First-principles data

V_O defect in the interface region of a-Al2O3 on a-In3GaZn2O8 (layer: amorphous Al2O3, distance from interface 1: 3.2 Å, bonded atoms: 3 Al) was studied in HISS (remark: one site in one model; one charge is only metastable; not converged with the cell's size; a lower structure may be missing; the same calculation in HSE06 missed its lab check), where its +2/+1 trap level above the valence band edge of amorphous In3GaZn2O8 equals 5.07 eV and its +2/0 trap level above the valence band edge of amorphous In3GaZn2O8 equals 4.19 eV. Within DFT-HSE06, O vacancy with added N near the amorphous HfO2/amorphous In3GaZn2O8 interface (at a depth of 6.4 Å in amorphous In3GaZn2O8 from interface 1) (remark: one site in one model; the glass itself may hold the carrier; includes a wider rearrangement of the stack; this method missed its lab check) is found to have a +2/0 trap level above the valence band edge of amorphous In3GaZn2O8 of 1.94 eV and a +2/-1 trap level above the valence band edge of amorphous In3GaZn2O8 of 1.87 eV.